With r²SCAN with HSE06 band edges, we obtain for a substitutional La impurity in Si (remark: this method missed its lab check) a highest stable charge of 1 e and a lowest stable charge of -1 e.
With rev-vdW-DF2, we obtain for the band of the Si-O stretch of OH bonded to Si (mixed with the motion of the slab's own bonds; one mode per cell) at the reacting site before the step O-H* + SiMe3(OEt) → O-SiMe3* + EtOH on OH-terminated amorphous SiO2 (4.1 OH nm⁻²) (simulation cell of 1.5 nm²) (remark: not checked against measurements; one small patch, and a learned potential made the glass; less sure, as it couples to atoms that were held) an infrared intensity (per cell, field normal to the surface) of 0.8 km/mol.
Calculations on interstitial Ge in amorphous WN (initially placed in the largest voids and relaxed, averaged over sites) with r2SCAN meta-GGA (remark: a learned potential made the glass) yield a Bader charge of Ge (at rest) of 0.47 e, a Bader volume of Ge (at rest) of 14.0 Å³, a magnetic moment of Ge (at rest) of 0.0 μB and a distance from Ge to its nearest atom (at rest) of 2.14 Å.
Calculations on an In atom (neighbours O at 2.11, 2.11, 2.13, 2.13 and 2.28 Å; nearest metal Zn at 3.02 Å) in amorphous mixed oxide of indium, gallium and zinc in the atomic proportions 3:1:2 (quenched structure 4, no defects) with r²SCAN ΔSCF (remark: not checked against measurements; a learned potential made the glass) yield a core-level In 3d binding-energy shift (relative to its element's mean in the defect-free film) of 0.29 eV.
Calculations on the Σ13 (31-40)[0001] symmetric tilt grain boundary in hcp Ru with r²SCAN + Landauer transport (remark: this method missed its lab check) yield a specific resistance of 0.691 fΩ m², a mean electron reflection probability of 50.2 % and a Landauer conductance per area of 0.7257 ×10¹⁵ S/m².
With r2SCAN meta-GGA, we obtain for cleavage along the (110) plane of ruthenium silicide RuSi (Pm-3m) (interlayer spacing 2.06 Å at the cut, mixed Ru/Si termination on both faces) a rigid separation energy (at a rigid opening of 1.05 Å) of 2.379 J/m², a rigid separation energy (at a rigid opening of 1.4 Å) of 2.869 J/m², a rigid separation energy (at a rigid opening of 1.9 Å) of 3.296 J/m², a rigid separation energy (at a rigid opening of 2.6 Å) of 3.526 J/m², a rigid separation energy (at a rigid opening of 3.6 Å) of 3.636 J/m² and a rigid separation energy (rigidly separated, far apart) of 3.679 J/m².
With r²SCAN+rVV10 on r²SCAN geometries, we obtain for interstitial Cu in amorphous HfO2 (charge state +1, E_F at midgap, averaged over the lowest-energy site of each cell) (remark: not checked against measurements; a learned potential made the glass; the glass settled further in some cells) a solution energy (against bulk Cu) of 0.75 eV and a solution energy (against a free Cu atom) of -3.38 eV.
With r²SCAN+rVV10, we obtain for one NH3 molecule in phosphosilicate glass with one P to eight Si (modelled as Si32P4O74) (at one cell's lowest site, centred 2.05 Å from the nearest atom of the undisturbed glass, closest contact N to Si 1.99 Å, at rest) (remark: the glass is a bond-switching model) a Bader charge of the molecule of 0.06 e, a longest bond length in the molecule of 1.024 Å, a largest displacement of an atom of the glass of 0.54 Å and a strain energy of the glass of 1.46 eV.
Calculations on ZrO2:(Gd,Nb) in the polar Pca2₁ phase, on 6.25% and 6.25% of cation sites respectively (fully relaxed, single Zr28Gd2Nb2O64 SQS) with DFT-LDA (remark: not checked against measurements) yield a mean optical permittivity of 5.56.
Calculations on a pseudomorphic Os overlayer on Pt(100) with rev-vdW-DF2 (remark: the same calculation in r2SCAN+rVV10 missed its lab check on wetting) yield an energy per atom to add monolayer 1 from the unstrained bulk metal (negative if it wets) of 1.24 eV, an energy per atom to add monolayer 2 from the unstrained bulk metal of -0.26 eV, an energy per atom to add monolayer 3 from the unstrained bulk metal of 0.45 eV, a change in surface energy from the first monolayer, against the bulk metal of 2.53 J/m², a binding energy per atom of the first monolayer against free atoms (positive if bound) of 7.48 eV and an energy per atom to bury the first monolayer under the substrate's top layer of -1.11 eV.
With rev-vdW-DF2, we obtain for Ni on N's site in free-standing monolayer h-BN (remark: the conduction band edge is a weakly bound state; such values missed their lab check) a transition level below conduction band (+1/0) of 3.00 eV and a transition level below conduction band (0/-1) of 0.38 eV.
With RPBE + transition-state theory with r²SCAN vibrations, we obtain for the Lu adatom on Lu/Si-terminated CrB-type LuSi(001) (ideal cut) (remark: the same calculation in r2SCAN missed its lab check on pure metals' adatoms; this ideal face wouldn't be stable in equilibrium) a log10 of the defect's own diffusion coefficient in cm²/s at 300 °C (across [100]) of -13.8, a log10 of the surface mass-transport diffusivity δD in cm³/s at 100 °C (across [100], stoichiometric crystal) of -47.8, a log10 of the surface mass-transport diffusivity δD in cm³/s at 300 °C (across [100], stoichiometric crystal) of -34.3 and a log10 of the surface mass-transport diffusivity δD in cm³/s at 400 °C (across [100], stoichiometric crystal) of -30.6.
Calculations on the reaction MoO2Cl2 → MoOCl2* + O* at a full inhibitor layer of acetic acid (bound by AcOH → C2H3O2* + ½ H2; 7.4 per nm²) on W (110), bare (supercell area of 1.48 nm²) with rev-vdW-DF2//r²SCAN+rVV10 (remark: not checked against measurements; the inhibitors move aside, over an unknown barrier) yield a reaction energy (from the separated reactants to the adsorbed products) of 0.97 eV.
With r2SCAN meta-GGA, we obtain for amorphous Ti42Si8N50 with one Ti atom replaced by Al (site average) (remark: not checked against measurements; a learned potential made the glass; some hops differ from the host atom's; sites were chosen for an easy hop of the host's atom) a binding energy to a neighbouring Ti vacancy (positive if they attract) of 0.36 eV.
Calculations on an O atom (of a hydroxyl; neighbours Ga at 1.85 Å (which has 4 O), Ga at 1.99 Å (5 O); H at 0.982 Å; 0.98 Å from the defect) at interstitial H (charge +1; as a hydroxyl; nearest metals Ga at 2.3 Å, Zn at 2.5 Å, Zn at 2.6 Å, Ga at 2.6 Å and Zn at 2.8 Å) in amorphous InGaZnO4 quenched at 270 K/ps with HSE06 on r²SCAN geometries (remark: such values missed their lab check; a learned potential made the glass; includes a lasting rearrangement of the glass) yield a quadrupole coupling C_Q of ¹⁷O of 6.54 MHz and a field-gradient asymmetry η of 0.51.
With scalar-relativistic Hartree-Fock, we obtain for a pair of neutral Cr and I atoms in vacuum (zero of energy at infinitely separated atoms, lowest electronic state obtained) (remark: not checked against measurements) an interaction energy (1.3 Å apart) of 54.04 eV, an interaction energy (1.4 Å apart) of 36.67 eV, an interaction energy (1.5 Å apart) of 24.90 eV, an interaction energy (1.6 Å apart) of 16.67 eV, an interaction energy (1.8 Å apart) of 6.723 eV and an interaction energy (2 Å apart) of 1.780 eV.
With RPBE//rev-vdW-DF2, we obtain for the loss of one F atom from adsorbed CF3 to the Co(0001) surface, leaving CF2* and F* an activation barrier from the adsorbed reactant of 0.30 eV.
With r2SCAN meta-GGA, we obtain for the hcp Ru(0001) / 4 atomic planes of hcp Ti(0001) / hcp Ru(0001) junction (stack listed bottom to top, 16:13:16 surface unit cells, maximum strain 1.5%, twist between close-packed rows of successive crystals 14° then 14°) (remark: an idealized interface) an interlayer spacing (between the Ti and the upper Ru) of 2.15 Å and a shortest Ti-Ru distance (between the Ti and the upper Ru) of 2.30 Å.
Calculations on one H atom filling a single Ni vacancy 2.1 Å beneath the Al/Ni-terminated (110) facet of NiAl (H sits at the side of the vacancy, whose formation is included) with RPBE on rescaled rev-vdW-DF2 geometries (remark: the same calculation in rev-vdW-DF2 missed its lab check on pure metals) yield a substitution energy (H taken from gaseous ½ H2, Ni returned to ferromagnetic solid Ni) of 1.48 eV and a segregation energy (from the like site 4.2 Å deep, negative if this site is favored) of -0.05 eV.
With HSE06 on r²SCAN geometries, we obtain for an O atom (bonded to 2 In and 1 Zn; 2.90 Å from the defect) at interstitial H (charge +1; as a hydroxyl; nearest metals Zn at 2.3 Å, Zn at 2.5 Å, In at 2.5 Å, In at 2.7 Å and In at 2.9 Å) in amorphous mixed oxide of indium, gallium and zinc in the atomic proportions 5:1:6 (remark: such values missed their lab check; a learned potential made the glass) a quadrupole coupling C_Q of ¹⁷O of 5.33 MHz.
With B3LYP-D4/C-PCM, we obtain for the third transition state in the aqueous cleavage of the Si-Si bond of SiH2(OH)-Si(SiH3)(GeH3)2 (a cluster model of SiGe) by F⁻ (3 further explicit waters, etchant at 1 mol/L, associative path; at this point: H transfer) a Si-Si distance (bond to the leaving group) of 4.137 Å and a magnitude of the imaginary frequency of 1076 cm-1.
With r2SCAN meta-GGA, we obtain for an In atom (bonded to 6 O; 2.67 Å from the defect) at interstitial H (charge +1; as a hydroxyl; nearest metals In at 2.7 Å, Ga at 2.7 Å, In at 2.8 Å, In at 2.8 Å and Ga at 3.2 Å) in amorphous mixed oxide of indium, gallium and zinc in the atomic proportions 4:2:3 (remark: such values missed their lab check, which had only other elements; a learned potential made the glass) a quadrupole coupling C_Q of ¹¹⁵In of 114 MHz and a field-gradient asymmetry η of 0.86.
With a mean-field microkinetic model on RPBE//rev-vdW-DF2 (worse than guessing on published processes), we obtain for thermal Ir ALD on Ir(111) using (MeCp)Ir(COD) followed by CH3CH2I and then H2 (doses: 10 Pa for 2 s then 100 Pa for 10 s then 100 Pa for 10 s, with 5 s purges, cod: 1,5-cyclooctadiene) (remark: this model missed its lab check; the model has no sink for the precursor's carbon, so any that stays limits growth; no growth of Ir, with solid C favoured; that may be false, as this functional puts deposition too far uphill) a net Ir growth per cycle (200 °C) of 0.00 atoms/nm², a net Ir growth per cycle (300 °C) of 0.00 atoms/nm² and a net Ir growth per cycle (400 °C) of 0.00 atoms/nm².
Calculations on the ligand transfer F* + TiCl4 → Cl* + TiFCl3, which hands Cl to the added Hf atom (originally bonded to 6 F) on HfF4(100) with one added HfF4 unit (1.52 nm² cell) with r²SCAN+rVV10 yield a Cl-Hf distance at the transition state (a bond that the reaction forms) of 2.36 Å, a Ti-F distance at the transition state (a bond that the reaction forms) of 1.96 Å, a Ti-Cl distance at the transition state (a bond that the reaction breaks) of 3.45 Å, a F-Hf distance at the transition state (a bond that the reaction breaks) of 2.11 Å and a lower bound on the transition state's imaginary frequency of 22 cm-1.